Simulation summary

unimolecular decomposition of WSF4(g) to WSF3(g) and F(g) / B2GP-PLYP-D3(BJ)//ωB97X-D3(BJ) (remark: not checked against measurements) / D_0 5.48 eV
Pmmn Cu3Al(100) with one adsorbed C atom per cell, 92 Å² surface cell, with the a axis shorter than b / DFT-r2SCAN / mean length of the Al–C bonds joining the added atoms to the substrate 1.99 Å / mean length of the Cu–C bonds joining the added atoms to the substrate 1.96 Å